r2SCAN+rVV10 gives Ca3YSc3Te8 (R-3m) a permittivity at 633 nm (ε1) of 9.2 and a permittivity at 633 nm (ε2) of 2.2.